compound & space group & system & theory & remark & surface energy σ [J/m^2] \\
\hline
Ga2AlAsTe3 & Cm, #8 & (0 0 1) facet & r²SCAN & may be polar & 0.46 \\
ScTiN2 & C2/m, #12 & (1 0 1) facet & r²SCAN & - & 1.45 \\